First-principles data

With ωB97X-D3(BJ), we obtain for the transition structure for the gas-phase conversion of MoOF₄ and HOSiH₂OSiH₂OH into MoO(OSiH₂OSiH₂OH)F₃ and HF (singlet path; path: proton relay through the neighboring OH; second reactant: a molecular model of a pair of neighbouring silanols; surface modeled: silica) an interatomic distance R(Mo-O) of the incipient bond of 2.05 angstrom, a Mayer bond order of the incipient Mo···O bond of 0.57, an interatomic distance R(H-F) of the incipient bond of 1.40 angstrom, a Mayer bond order of the incipient H···F bond of 0.22, an interatomic distance R(H-O) of the incipient bond of 1.15 angstrom and a Mayer bond order of the incipient H···O bond of 0.59.

Calculations on H_i near the SiO₂/GaN interfaces (polar faces of GaN) (2.2 Å into GaN from interface 2, N face (0001̄) of GaN against SiO₂, bonded to 1 N at charge +1 and to 3 Ga at charge -1) with TASK (remark: one site in one model; the same calculation in HSE06 missed its lab check) yield an effective correlation energy U for defect charge q = 0 of -3.04 eV.

Calculations on gaseous isoprene (name: 2-methyl-1,3-butadiene) with B2GP-PLYP-D3(BJ)//ωB97X-D3(BJ) yield a vertical IP of 8.82 eV and an adiabatic ionization energy of 8.61 eV.

Calculations on an O atom (bonded to 1 In, 1 Ga and 1 Zn; 4.00 Å from the defect) at an O vacancy (charge +2; the missing O was bonded to 1 In and 2 Zn; nearest metals Zn at 1.9 Å, Zn at 2.3 Å, In at 2.4 Å, Zn at 3.3 Å and In at 3.3 Å) in a-InGaZnO₄ (cooling rate 270 K/ps) with HSE06 on r2SCAN geometries (remark: such values missed their lab check; a learned potential made the glass) yield a ¹⁷O quadrupolar coupling constant C_Q of 6.56 MHz.

With transition-state theory on rev-vdW-DF2//r2SCAN+rVV10, we obtain for the reaction C3H9Si* + H2 → C3H10Si + H* at a full inhibitor layer of (dimethylamino)trimethylsilane (bound by SiMe3(NMe2) + H* → SiC3H9* + C2H7N; 2.0 per nm²) on β-Si₃N₄(0001) surface with OH and NH densities of 6.0 and 6.0 nm⁻², respectively (1.50 nm² surface unit cell, gas-phase pressure of 10 Pa) (remark: r2SCAN+rVV10 missed its lab check on layers' densities and losses; the slab has a lower form) a log10 of the net rate per site in s⁻¹ at 150 °C, ignoring competing reactions of -27.8, a log10 of the net rate per site in s⁻¹ at 250 °C, ignoring competing reactions of -21.9, a log10 of the net rate per site in s⁻¹ at 350 °C, ignoring competing reactions of -18.0 and a log10 of the net rate per site in s⁻¹ at 450 °C, ignoring competing reactions of -15.1.

Calculations on hafnium nickel silicide (HfNi₂Si₂) (I4/mmm) (single-crystalline, (100) top surface, I ∥ [010], specularity parameter p = 0 at all surfaces) with r2SCAN + a Boltzmann size-effect model (remark: not checked against measurements; its bulk resistivity comes from a calculation that missed its lab check) yield a thin-film resistivity at 295 K and 5 nm thickness of 27.0 μΩ-cm, a thin-film resistivity at 295 K and 10 nm thickness of 21.3 μΩ-cm and a thin-film resistivity at 295 K and 20 nm thickness of 18.2 μΩ-cm.

With ωB97M-V//ωB97X-D3(BJ), we obtain for AsI⁺ → I⁺ + As (gas phase) (remark: not checked against measurements) an energy of dissociation at 0 K of 3.90 eV.

Calculations on the dimer-reconstructed Si(100)-(2×1) surface, each dimer atom capped by one H, after uptake of 2.5 HF nm⁻² (surface area of 1.18 nm² per cell) with r2SCAN+rVV10 (remark: a rebuilt layer, which a real surface needn't reach) yield a pre-modification mean Bader charge of surface Si that becomes bonded to 1 added H of 0.68 e, a mean Bader charge of surface Si bonded to 1 added H, after modification of 1.38 e, a pre-modification average Si–Si back-bond distance (bonds that remain unbroken) at surface Si sites that bind 1 added H of 2.356 angstrom and an avg. Si-Si back bond length, modified surface, intact bonds, surface Si with 1 added H of 2.342 angstrom.

Calculations on the reaction MoCl4(g) + 4 SiH3CH3(g) → MoSi2(s) + 2 SiCl2(g) + 6 H2(g) + 4 CH3(g) with optB88-vdW//rev-vdW-DF2 (remark: this method missed its lab check, putting depositions too far uphill) yield an electronic reaction energy ΔE_r of 7.60 eV, a reaction Gibbs energy at 200 °C with all gaseous species at partial pressures of 1 bar of 2.75 eV, a reaction Gibbs energy at 300 °C with all gaseous species at partial pressures of 1 bar of 1.89 eV and a reaction Gibbs energy at 400 °C with all gaseous species at partial pressures of 1 bar of 1.01 eV.

Calculations on a N vacancy adjacent to a F atom occupying an O lattice site (V(N)–F(O)) in sinoite (disilicon dinitride oxide) (charge -1, spin 1/2, about C1 symmetry, nucleus: Si with 3 N at 1.75 to 1.77 Å and 1 Si at 2.51 Å, 2.51 Å from the atom with the most spin) with DD-PBE0 on HSE06 geometries (remark: the isotropic part lacks core polarization) yield an isotropic hyperfine constant a(²⁹Si) of -529 MHz and an axial component b of the ²⁹Si hyperfine tensor (A∥ = a + 2b) of -22.8 MHz.

With r2SCAN-D4//ωB97X-D3(BJ), we obtain for the gas-phase dissociative ionization e⁻ + AsH2Et → AsH2⁺ + C2H5 + 2 e⁻ (remark: not checked against measurements) a minimum energy thermochemically required for the reaction at 0 K of 12.00 eV.

With r²SCAN, we obtain for Si on Hf's site next to interstitial N in monoclinic HfO2 (P21/c) (charge -1, at a 4-fold site of O, C1 symmetry, local vibrational mode: the highest of 4, mainly a stretch of O-N) (remark: its lab check passed, but had no case like this) a wave number within the harmonic approximation of 976 cm^-1, an ω_harm (defect ²⁸Si → ³⁰Si) of 975 cm^-1, a ν̃_harm (¹⁴N → ¹⁵N at the defect's N) of 962 cm^-1 and a harmonic vibrational frequency with ¹⁸O substituted for ¹⁶O at an O site 1.45 Å from the defect N atom of 951 cm^-1.

Calculations on the gas-phase reaction Sr(dmap)2 + H2O → Sr(OH)(dmap) + Hdmap (dmap: 1-dimethylamino-2-propoxo) with transition-state theory on CCSD(T)//PBE0-D3(BJ) (remark: not checked against measurements; the saddle lies below the separated products; the reactants first form a complex; the barrier from the reactants' complex may be much higher) yield a log10 of the rate per molecule in s⁻¹ at a co-reactant partial pressure of 100 Pa and 200 °C of 4.1, a log10 of the rate per molecule in s⁻¹ at a co-reactant partial pressure of 100 Pa and 300 °C of 5.2 and a log10 of the rate per molecule in s⁻¹ at a co-reactant partial pressure of 100 Pa and 400 °C of 5.9.

With r2SCAN + T-matrix and Boltzmann transport, we obtain for interstitial Na (Naᵢ) in zinc-blende Ge₀.₅Si₀.₅ (ordered host, 1×10²⁰ defects per cm³ in charge state +1, excluding free-carrier scattering) (remark: this method missed its lab check on dopants that give free carriers; the real, disordered material conducts heat much less well) an average phonon-defect scattering rate at 0.5 THz of 0.0037 ns⁻¹, an average phonon-defect scattering rate at 1 THz of 0.065 ns⁻¹, an average phonon-defect scattering rate at 1.5 THz of 0.39 ns⁻¹, an average phonon-defect scattering rate at 2 THz of 1.7 ns⁻¹, an average phonon-defect scattering rate at 3 THz of 32 ns⁻¹ and an average phonon-defect scattering rate at 4 THz of 67 ns⁻¹.

Calculations on an In atom (neighbours O at 2.05, 2.06, 2.08 and 2.09 Å; nearest metal In at 3.29 Å; 2.22 Å from the defect) at an O vacancy (charge +2; the missing O was bonded to 3 In and 1 Ga; nearest metals In at 2.2 Å, Ga at 2.3 Å, In at 2.5 Å, In at 2.6 Å and Ga at 3.8 Å) in indium gallium oxide (amorphous, 1 In per 1 Ga) with HSE06 on r2SCAN geometries (remark: such values missed their lab check, which had only other elements; a learned potential made the glass) yield a ¹¹⁵In NMR quadrupolar coupling parameter C_Q of 238 MHz and a quadrupolar asymmetry of 0.79.

With scalar-relativistic PBE0, we obtain for the isolated neutral K–Au diatomic system (lowest-energy state found, zero impact parameter, as a function of c.m. collision energy) (remark: not checked against measurements) a distance of closest approach r_0 at E = 1 eV of 1.984 angstrom, a distance of closest approach r_0 at E = 3 eV of 1.858 angstrom, a distance of closest approach r_0 at E = 10 eV of 1.631 angstrom, a distance of closest approach r_0 at E = 30 eV of 1.382 angstrom, a distance of closest approach r_0 at E = 100 eV of 1.099 angstrom and a distance of closest approach r_0 at E = 300 eV of 0.859 angstrom.

Calculations on an O atom (bonded to 2 In and 2 Zn; 3.52 Å from the defect) at an O vacancy (charge 0; the missing O was bonded to 2 In and 2 Zn; nearest metals Zn at 1.6 Å, In at 1.7 Å, In at 2.4 Å, Zn at 2.4 Å and Zn at 3.7 Å) in amorphous InGaZnO_x (In/Ga/Zn molar ratio 2/1/3) with r²SCAN (remark: not checked against measurements; a learned potential made the glass; with the core hole its sign may differ) yield an initial-state chemical shift of the O 1s binding energy from its mean in the defect-free film of -0.47 eV and an initial-state O 1s core-level shift (CLS) from the same atom's binding energy in the pristine structure of -0.36 eV.

Calculations on the etch step *AlF + *NH + HF(g) → *AlF-F + *NH-H (HF splitting its H-F bond over AlF and NH) on AlN(101̄0) with all outermost Al and N atoms singly capped by F and H respectively (simulation cell of 0.93 nm²) with r2SCAN+rVV10 yield a Al-F distance at the transition state (a bond that the reaction forms) of 1.90 Å, a N-H distance at the transition state (a bond that the reaction forms) of 1.19 Å, a scissile F–H bond length in the transition structure of 1.22 angstrom and a TS imaginary frequency (lower bound) of 318 cm^-1.

Calculations on the gas-phase dissociation GaH(OEt) → Ga(OEt) + H with PBE0-D3(BJ)//ωB97X-D3(BJ) (remark: not checked against measurements) yield a bond dissociation energy D_0 of 1.05 eV.

With PBEsol + non-self-consistent spin-orbit coupling on rescaled r2SCAN geometries, we obtain for a freestanding 0.43-nm-thick (0001)-oriented thin film of elemental ruthenium (P6₃/mmc) (thickness of 2 atomic planes) a N(E_F) of 1.05 states/(eV atom).

Calculations on a C atom (in C3H7AlO; bonded to H, O and 2 C) of the adsorbed product of the step O-H* + O-AlMe(OiPr)* → (O)2Al(OiPr)* + CH4 (earlier: AlMe2(OiPr) monomer binds at O-H and loses Me as CH4) on SiO₂ (amorphous, 4.1 surface OH per nm²) (surface concentration Γ = 0.69 nm⁻²) with HSE06 ΔSCF on r2SCAN+rVV10 geometries (remark: not checked against measurements; one small patch, and a learned potential made the glass; the surface is metastable, as it has a lower form; the product may have lower forms) yield a carbon 1s core-electron binding energy shift (ΔCEBE) relative to C bonded to H, O and 2 C in gaseous (CH3)2AlOCH(CH3)2 of 0.60 eV.

With a collision-limit estimate on PBE0-D3(BJ), we obtain for the gas-phase reaction Cr(CO)5(NCMe) → Cr(CO)5 + MeCN (NCMe: acetonitrile) (remark: not checked against measurements) a log10 of the upper limit to the high-pressure-limit rate constant (s⁻¹) at 200 °C of 4.0, a log10 of the upper limit to the high-pressure-limit rate constant (s⁻¹) at 300 °C of 6.6 and a log10 of the upper limit to the high-pressure-limit rate constant (s⁻¹) at 400 °C of 8.3.

With TASK on r2SCAN geometries, we obtain for C-doped GaAs (F-43m, 6.25% of Ga sites substituted, 1.4×10²¹ cm⁻³) (periodically repeated neutral dopants, lattice constants fixed at the undoped r2SCAN values, no SOC) (remark: not checked against measurements; its carriers are neither clearly free nor bound) an undoped-host L-valley offset E_L − E_c of 0.340 eV.

Calculations on CH₂C(CH)CH(a) → CH₂CCH(a) + CH(a) on the (110) face of CsCl-prototype RuSi terminated by both Ru and Si with harmonic transition-state theory on optB88-vdW//rev-vdW-DF2 (remark: the same calculation in rev-vdW-DF2 missed its lab check on barriers) yield a lg(k_fwd/s⁻¹) at 200 °C of 2.4, a lg(k_fwd/s⁻¹) at 300 °C of 4.3, a lg(k_fwd/s⁻¹) at 400 °C of 5.7 and a log10 of the reverse rate constant in s⁻¹ at 300 °C, per site at unit coverages of 4.9.

Calculations on SiH₂F* → SiH₂* + F* on Si/Ti-terminated Ti₅Si₃(0001) with RPBE//rev-vdW-DF2 (remark: the program warned about an electronic state; its magnetic state may differ from rev-vdW-DF2's; the barrier may be too low, as DFT didn't follow the whole path) yield an energy barrier for the surface reaction from the adsorbed initial state of 0.46 eV.

With optB88-vdW//r2SCAN+rVV10, we obtain for the reaction [C2H6N]* + HfCp2Me2 → Me* + [C2H6N]Hf(C5H5)2Me (HfCp2Me2 = bis(cyclopentadienyl)dimethylhafnium) at a full inhibitor layer of bis(dimethylamino)dimethylsilane (bound by SiMe2(NMe2)2 → SiC4H12N* + C2H6N*; 1.3 per nm²) on bare (110) face of tungsten (A = 1.48 nm² per cell) (remark: not checked against measurements) a saddle-point energy relative to the isolated reactants of 1.34 eV, a barrier height measured from the adsorbed state of 2.22 eV, a final-state energy with products adsorbed, relative to reactants at infinite separation of -0.62 eV and a net reaction energy with reactants and products at infinite separation of 0.37 eV.

Calculations on ZrAl3-type Pd3In (I4/mmm) (r2SCAN structure) with HSE yield an areal ballistic conductance for transport normal to the (001) plane of 0.228 ×10¹⁵ S/m², an areal ballistic conductance for transport normal to the (100) plane of 0.259 ×10¹⁵ S/m², an areal ballistic conductance for transport normal to the (110) plane of 0.254 ×10¹⁵ S/m², an areal ballistic conductance for transport normal to the (101) plane of 0.256 ×10¹⁵ S/m² and an areal ballistic conductance for transport normal to the (111) plane of 0.256 ×10¹⁵ S/m².

Calculations on the reaction CH2OH* → CH2* + OH* on Si-terminated MnP-type RhSi(011) (axes b < a < c) with harmonic transition-state theory on rev-vdW-DF2 (remark: this method missed its lab check on barriers) yield a lg(k_fwd/s⁻¹) at 200 °C of 8.2, a lg(k_fwd/s⁻¹) at 300 °C of 8.8, a lg(k_fwd/s⁻¹) at 400 °C of 9.3 and a log10 of the reverse rate constant in s⁻¹ at 300 °C, per site at unit coverages of -1.5.

Calculations on the gas-phase dissociative electron attachment e⁻ + IrCp(PMe3) → IrCp⁻ + PMe3 with r2SCAN-D4//ωB97X-D3(BJ) (remark: not checked against measurements) yield a minimum energy thermochemically required for the reaction at 0 K of 1.86 eV.

With ωB97M(2)//PBE0-D3(BJ), we obtain for the gas-phase reaction InF(OH)2 → InF(OH) + OH (remark: not checked against measurements) a bond dissociation enthalpy at 298 K of 346.2 kJ mol⁻¹.

With dielectric-dependent range-separated hybrid r2SCAN, we obtain for Pt_Mo–H_ad defect pair in a free-standing trigonal-prismatic (2H) MoS₂ monolayer a lowest-energy charge state for a mid-gap Fermi level of 0.00 e, an upper end of the range of stable charges of 1 e and a lower limit of the stable charge-state range of -1 e.

Calculations on the decomposition of surface-bound Rh(CH₂CHCH₂)₃ to surface-bound Rh(CH₂CHCH₂)₂(CH₂CHCH) and H on Rh(111) already carrying 12.7 H adatoms per nm² (in-plane cell area 1.57 nm²) with rev-vdW-DF2 (remark: this method missed its lab check on clean surfaces' barriers) yield an energy barrier for the surface reaction from the adsorbed initial state of 0.57 eV and a change in transition-state energy from the clean surface, with both energies relative to the gas of 0.16 eV.